Simulation summary

[HSE06 hybrid DFT] F6 Ni3 O6 Sb4 [I-43m, cubic]: highest Ni on-site moment magnitude within atom-centered spheres = 1.74 Bohr magnetons
[r2SCAN+rVV10] O1 Sb2 Sr3 [Cmcm, orthorhombic]: K_0 = 42 GPa
[r2SCAN meta-GGA] Ba1 In2 Sn2 Sr1 [P6_3/mmc, hexagonal]: Sn-site V_zz = -10.0 ×10²¹ V/m², tin electric field gradient (EFG) asymmetry parameter = 0.00
[r2SCAN meta-GGA] BaIr2Zn [R-3m]: closest Ir–Zn contact distance = 2.57 Å, closest Ba–Ir contact distance = 2.96 Å
[r2SCAN+rVV10 shifted to the HSE06 gap] Li2 Se4 Sn1 Sr1 [I-42m, tetragonal]: theoretical absorption onset energy minus bandgap = 0.71 eV, direct optical absorption onset E_onset at 10 μm⁻¹ = 3.53 eV, direct-transition absorption coefficient α(589 nm) = 0.00 per μm, theoretical maximum power conversion efficiency of a 0.5 μm thick solar cell from direct absorption = 2.4 %
[r2SCAN meta-GGA] Ir3 La2 P4 Pt1 [P-4m2, tetragonal]: magnetic moment per atom = 0.00 μB per atom
[r2SCAN+rVV10] NH4NiWSe4 [P1]: theoretical minimum direct energy gap = 0.43 eV, theoretical band gap including spin-orbit coupling = 0.29 eV
[r2SCAN meta-GGA] As1 C2 Cr4 Ga1 [P-6m2, hexagonal]: n(Cr 3d) per atom summed over filled states = 5.0, barycentre of the filled part of the Cr 3d band referenced to the Fermi energy = -2.57 eV, n(Ga 4s) per atom summed over filled states = 1.2, barycentre of the filled part of the Ga 4s band referenced to the Fermi energy = -6.28 eV, n(Ga 4p) per atom summed over filled states = 2.1, barycentre of the filled part of the Ga 4p band referenced to the Fermi energy = -3.16 eV
[r2SCAN meta-GGA] SrRh2InSi [P4/nmm]: small-sphere absorption in water over the 400–700 nm range = 21 μm²/μm³, small-sphere absorption in water over the 700–1350 nm range = 5.0 μm²/μm³
[r2SCAN meta-GGA] Cu1 Fe4 Ti5 [P4/mmm, tetragonal]: formation energy = -0.19 eV atom⁻¹
[r2SCAN+rVV10] KLaP2Se6 [P21/c]: hole effective mass m_h* at 5° from [001] = 1.6 m_0, hole effective mass along the b axis = 3.3 m_0, hole mass 5° off the bc-plane normal = 4.6 m_0
[r2SCAN meta-GGA] Au2 La1 Mg1 Zn2 [P-3m1, trigonal]: shear modulus = 15.5 GPa, Young modulus = 43.9 GPa, Poisson coefficient = 0.41, mass density = 9.30 g/cm3, bulk modulus of elasticity = 82.1 GPa, universal elastic anisotropy index = 6.7
[r2SCAN+rVV10] In2PaCl6 [P21/c]: CBM effective mass = 32.00 m_0
[r2SCAN meta-GGA] Ge1 Li2 Pd3 [P-3m1, trigonal]: colour parameter L* = 79, redness (a*) = 4, CIELAB b* = 7, metric chroma C*_ab = 8
[r2SCAN+rVV10] Ac1 Ce2 Rb3 Se6 [C2/m, monoclinic]: n(Rb 4p) per atom summed over filled states = 6.0, centre of gravity of the occupied Rb 4p states with respect to the top of the valence band = -11.55 eV, n(Ce 5d) per atom summed over filled states = 1.7, n(Ce 4f) per atom summed over filled states = 1.2, centre of gravity of the occupied Ce 4f states with respect to the top of the valence band = -0.21 eV, n(Ac 6d) per atom summed over filled states = 1.8
[r2SCAN meta-GGA] K2BiWO4(PO4) [Ibca]: average QTAIM atomic volume of K = 20.9 Å³, average QTAIM atomic volume of Bi = 16.1 Å³, average QTAIM atomic volume of W = 12.1 Å³, average QTAIM atomic volume of P = 2.8 Å³, average QTAIM atomic volume of O = 17.7 Å³
[r2SCAN meta-GGA] Mn5ON4 [Immm]: largest local spin moment inside an integration sphere = 3.68 Bohr magnetons
[r2SCAN meta-GGA] Ag5 As1 [Amm2, orthorhombic]: DOS(E_F) = 0.26 per eV per atom
[r2SCAN meta-GGA] Al1 Au6 Bi1 [P4/mmm, tetragonal]: Al-site V_zz = -1.92 ×10²¹ V/m², aluminum electric field gradient (EFG) asymmetry parameter = 0.00, absolute value of the nuclear quadrupole coupling constant of aluminum = 6.82 MHz, position of the highest-frequency peak in the aluminum NQR spectrum = 2.05 MHz, Bi-site V_zz = -22.3 ×10²¹ V/m², bismuth electric field gradient (EFG) asymmetry parameter = 0.00
[r2SCAN meta-GGA] Ge2 Ir1 La1 Rh1 [P4/nmm, tetragonal]: cell volume per atom = 18.7 A^3/atom
[r2SCAN+rVV10] AgPuSe2 [P-421m]: cell volume per atom = 25.4 A^3/atom
[r2SCAN+rVV10] As2 Se2 Te1 [R-3m, rhombohedral]: CBM effective mass = 0.10 m_0
[r2SCAN+rVV10] PdZr2Te4 [C2/m]: Pd-site V_zz = 1.16 ×10²¹ V/m², palladium electric field gradient (EFG) asymmetry parameter = 0.46, absolute value of the nuclear quadrupole coupling constant of palladium = 18.4 MHz, position of the highest-frequency peak in the palladium NQR spectrum = 5.33 MHz, Zr-site V_zz = -3.43 ×10²¹ V/m², zirconium electric field gradient (EFG) asymmetry parameter = 0.10
[r2SCAN meta-GGA] Ag1 Ru2 Sc8 [Imm2, orthorhombic]: n(Sc 3d) per atom summed over filled states = 1.9, barycentre of the filled part of the Sc 3d band referenced to the Fermi energy = -1.36 eV, n(Ru 4d) per atom summed over filled states = 7.6, barycentre of the filled part of the Ru 4d band referenced to the Fermi energy = -2.15 eV, n(Ag 4d) per atom summed over filled states = 9.7, barycentre of the filled part of the Ag 4d band referenced to the Fermi energy = -5.39 eV